First-principles data

[r2SCAN] Zr solute in Pt at 550 K: E_seg at the most stable site = -0.367 eV, volume increase per atom of solute in solid solution = 4.29 Å³
[r2SCAN] Au in Pt at 650 K: E_seg at the most stable site = -0.383 eV, volume increase per atom of solute in solid solution = 1.98 Å³
[r2SCAN] Sb solute in Pt at 400 K: E_seg at the most stable site = -0.933 eV, volume increase per atom of solute in solid solution = 4.46 Å³
[r2SCAN] Pd solute in Pt at 700 K: E_seg at the most stable site = -0.053 eV, volume increase per atom of solute in solid solution = -0.528 Å³
[r2SCAN] B solute in Pt at 650 K: E_seg at the most stable site = -1.16 eV, volume increase per atom of solute in solid solution = 9.26 Å³
[r2SCAN] Ba solute in Pt at 750 K: E_seg at the most stable site = -4.29 eV, volume increase per atom of solute in solid solution = 15.9 Å³
[r2SCAN] Ru solute in Al at 650 K: E_seg at the most stable site = -0.571 eV, volume increase per atom of solute in solid solution = -7.59 Å³
[r2SCAN] Ca solute in Pt at 500 K: E_seg at the most stable site = -1.67 eV, volume increase per atom of solute in solid solution = 5.39 Å³